Computed values

[MS-B86bl] Ag3BiTe4 (silver bismuth telluride) (Pmn21), (010) surface plane, 15.5 Å thick layer: work function = 4.81 eV
[N12] Sr2CoTcO6 (strontium cobalt technetium oxide) (I4/m), (100) surface plane, 10.9 Å thick layer (remark: not the ground state): work function = 4.47 eV
[HSE12s] Sr2AgBi (Fm-3m), (110) surface, 14.0 Å film: work function = 2.95 eV
[SCAN+rVV10] Mo-Ni compound MoNi5 (Cmmm), (100) surface plane, 3.6 Å thick layer: work function = 5.04 eV
[LDA] HgTlF6 (P-1), sheet, 1 layer: work function = 8.93 eV
[PBEsol] LuCo2Ge2 (lutetium cobalt germanide) (I4/mmm), (100) surface plane, 5.8 Å thick layer: work function = 4.34 eV
[rMS-RPBEl] CaRh2B2 (Fddd), (010) surface, 4.6 Å film: work function = 4.00 eV
[HSE06] YPd2Au8, (100) film, about 7 Å thick (on the ordered crystal's own axes), with Li for the outermost Au: work function = 3.89 eV
[AM05] CaRuP (P4/nmm), (101) surface, 10.4 Å film (remark: doubtful: the cells may differ in a second way, such as a distortion that only some of them made, so their differences needn't come from the stated change): work function = 2.53 eV
[PBEsol+SOC] Ru-Co-Ni compound Ru2CoNi (P-6m2), (11-20) surface plane, 3.9 Å thick layer: work function = 4.52 eV
[r2SCAN] Mg-Ru-Ni-Al compound MgRuNiAl (F-43m), (110) surface plane, 8.4 Å thick layer: work function = 4.34 eV
[r2SCAN] MoRu4Al3 (I4/mmm), (100) surface, 10.6 Å film: work function = 4.88 eV
[r2SCAN] Zr4N (zirconium nitride) (Cmce), (110) surface plane, 5.6 Å thick layer: work function = 3.33 eV
[optPBE-vdW] Co-Pt-Ni compound Co2PtNi3 (Amm2), (010) surface plane, 7.7 Å thick layer: work function = 4.87 eV
[LDA] RuZnO4 (ruthenium zinc oxide) (P2/c), (001) surface plane, 10.0 Å thick layer: work function = 6.41 eV
[PBEsol] Y2NiN2 (yttrium nickel nitride) (I4/mmm), (001) surface plane, 11.9 Å thick layer: work function = 2.54 eV
[HSE06] Sr4Te3 (R-3m), (11-20) surface, 11.5 Å film: work function = 2.52 eV
[WC] Hf-Ta compound Hf2Ta3, thin film exposing the (001) face, roughly 9 Å in thickness, corresponding to a {433} face of the cubic parent: work function = 3.48 eV
[rVV10] NbPtS2Se2 (Pm), isolated sheet, number of layers: 3 (remark: doubtful): work function = 5.27 eV
[optPBE-vdW] BaSr2RhO5 (barium strontium rhodium oxide) (Immm), (100) surface plane, 7.6 Å thick layer: work function = 3.17 eV
[SOGGA] YNi4As2 (yttrium nickel arsenide) (P42/mnm), (001) surface plane, 3.7 Å thick layer: work function = 4.14 eV
[PBEsol] Ba-La-Ir compound BaLa8Ir4 (C2/m), (110) surface plane, 8.2 Å thick layer: work function = 2.69 eV
[rev-vdW-DF2] Zr3TiSe8 (zirconium titanium selenide) (R-3m), isolated sheet, number of layers: 2: work function = 5.65 eV
[mBEEF] Y3AsS2 (Immm), (100) surface plane, 3.9 Å thick layer: work function = 2.77 eV
[PBEsol] V-Co compound VCo3, thin film exposing the (0001) face, thickness ≈ 14 Å, Ru substituted for the outermost Co: work function = 5.33 eV
[WC] Ta-Mo-Co compound Ta6Mo5Co (Immm), (001) surface plane, 20.2 Å thick layer: work function = 4.46 eV
[PBEsol] Hf-Mn-Rh compound Hf2MnRh (Fm-3m), (110) surface plane, 11.2 Å thick layer: work function = 4.27 eV
[HSE06] Ni-Sn compound NiSn, thin film exposing the (11-20) face, thickness ≈ 14 Å, Al substituted for the outermost Sn: work function = 4.05 eV
[r2SCAN] Cu-Al compound Cu2Al, thin film exposing the (001) face, thickness ≈ 11 Å, Sn substituted for the outermost Al: work function = 4.50 eV
[r2SCAN] Mo-Ir-Al compound MoIr3Al2 (P4/mmm), (110) surface plane, 4.1 Å thick layer: work function = 4.92 eV
[SCAN+rVV10] NbMoSi (niobium molybdenum silicide) (Pnma), (001) surface plane, 4.0 Å thick layer: work function = 4.43 eV
[PBEsol] Sc3AsS2 (P-3m1), (10-10) surface, 12.9 Å film: work function = 3.62 eV